DFT results

crystal	symmetry	theory	compression modulus [GPa]
Al8Fe4Lu	I4/mmm	DFT-r2SCAN	122